SrPbZn2O2S2 in P3m1; r²SCAN+rVV10; frequency of the lowest Γ-point optical mode (negative values denote imaginary frequencies) 44.32 1/cm
Si₂Ta₃Ti in #42; DFT (PBEsol); frequency of the lowest Γ-point optical mode (negative values denote imaginary frequencies) 114.1 1/cm; e-ph coupling constant 0.408; mean free path of electrons at 300 K 4.426 nm
Co2Zn2Ge in P-3m1; DFT (r2SCAN); frequency of the lowest Γ-point optical mode (negative values denote imaginary frequencies) 116.6 1/cm
TaSTe in F-43m; DFT (r2SCAN); frequency of the lowest Γ-point optical mode (negative values denote imaginary frequencies) 70.36 1/cm
L12 TiIr3 in Pm-3m, +2% biaxial strain in the (111) plane, other dimensions held; hybrid DFT (HSE06); frequency of the lowest Γ-point optical mode (negative values denote imaginary frequencies) 115.5 1/cm
Cd4ZnS3Te2 in R3m; SevenNet-0+D3(BJ) (machine-learned potential); frequency of the lowest Γ-point optical mode (negative values denote imaginary frequencies) 16.49 1/cm
HfMoNiSi₂ in #119; HSE12; frequency of the lowest Γ-point optical mode (negative values denote imaginary frequencies) 97.52 1/cm
ordered Ge₀.₂₅Si₀.₇₅ in #166; DFT (PBEsol); frequency of the lowest Γ-point optical mode (negative values denote imaginary frequencies) 66.15 1/cm
MnAl2 in P6/mmm; DFT (r2SCAN) (remark: not the ground state); frequency of the lowest Γ-point optical mode (negative values denote imaginary frequencies) -108.2 1/cm
GaPt₂SiZn₄ in #187; PET-OMAD-S (machine-learned potential); frequency of the lowest Γ-point optical mode (negative values denote imaginary frequencies) -30.28 1/cm
CdZn4Se4Te in Imm2; hybrid DFT (HSE06); frequency of the lowest Γ-point optical mode (negative values denote imaginary frequencies) 38.11 1/cm
CaRaSe₂ in #166; DFT (PBEsol); frequency of the lowest Γ-point optical mode (negative values denote imaginary frequencies) 80.60 1/cm; orientationally averaged electronic relative permittivity ε_r,∞ 5.763; long-wavelength refractive index n_∞ averaged over polarisation directions 2.401; refractive index difference n_e − n_o 0.044
Cu₂Pd in #12, at 8 GPa; EAM (force field); frequency of the lowest Γ-point optical mode (negative values denote imaginary frequencies) 115.2 1/cm
Ag₂CdO₄Zr in #82; DFT (PBEsol); frequency of the lowest Γ-point optical mode (negative values denote imaginary frequencies) -28.21 1/cm
orthorhombic GeNi, +1.6% biaxial strain in the (010) plane; hybrid DFT (HSE06); frequency of the lowest Γ-point optical mode (negative values denote imaginary frequencies) 109.4 1/cm
Na2HgSiS4 in I-42m; vdW-DF3-opt2; frequency of the lowest Γ-point optical mode (negative values denote imaginary frequencies) 40.83 1/cm